- IrAsP (P21/c): r2SCAN 1D RMS atomic displacement (P, 0 K) 4.0 pm, 1D RMS atomic displacement (P, 300 K) 5.6 pm, 1D RMS atomic displacement (As, 0 K) 3.3 pm, 1D RMS atomic displacement (As, 300 K) 5.5 pm, 1D RMS atomic displacement (Ir, 0 K) 2.5 pm, 1D RMS atomic displacement (Ir, 300 K) 4.6 pm
- 3R-MoSeS (R3m): r2SCAN and r2SCAN+rVV10 static k value 12.8
- Li₂C₂O₂N₈·4H₂O (P1̄, triclinic): r2SCAN+rVV10 (remark: without LO-TO splitting) ω_max(Γ) 3629 cm-1
- M-yttrium tantalate: r2SCAN r.m.s. amplitude of vibration of oxygen parallel to the a axis at 298 K 0.078 Å, u_rms(O) along b at 298 K 0.075 Å, O c-axis RMS displacement at 298 K 0.078 Å
- FeTaO4 (P2/c), at 600 K: r2SCAN+U frequency at 50% cumulative lattice thermal conductivity for 100 nm grains 89 cm-1, frequency at 90% cumulative lattice thermal conductivity for 100 nm grains 341 cm-1
- TaW (Pm3̄m, cubic): PBEsol + SOC SC transition temperature (mu star = 0.10) 0.49 K, SC transition temperature (mu star = 0.16) 0.00 K
- BaCu3InS4 (Ama2), S 2p core level, reference: 2H-TaS2, in space group 194: r2SCAN core-level binding energy referenced to the VBM 161.82 eV, BE shift 1.01 eV, initial-state term of the binding energy shift ΔEB 0.53 eV, screening contribution to the core-level shift 0.48 eV
- rankinite (tricalcium disilicate): r2SCAN isochoric specific heat capacity (298 K) 0.731 J g⁻¹ K⁻¹
- CsCuO₂ (Cmcm, orthorhombic): r2SCAN Fröhlich α (electrons) 7.45, ⟨ħω_LO⟩ 24 meV
- CsCu₂Sc₃Te₆ (C2/m, monoclinic): HSE06 + SOC thermopower of the undoped material at 300 K assuming DOS-proportional scattering 745 uV/K, thermopower of the undoped material at 600 K assuming DOS-proportional scattering 391 uV/K, thermopower of the undoped material at 900 K assuming DOS-proportional scattering 264 uV/K
- Mg₆FeO₈ (Fm3̄m, cubic): r2SCAN+U (remark: without LO-TO splitting) ω_max(Γ) 603 cm-1
- Bi₂Sn₃Se₆ (R3̄m, rhombohedral): r2SCAN+rVV10 one-dimensional rms displacement of Bi atoms at 298 K 0.116 Å, one-dimensional rms displacement of Sn atoms at 298 K 0.122 Å, one-dimensional rms displacement of Se atoms at 298 K 0.105 Å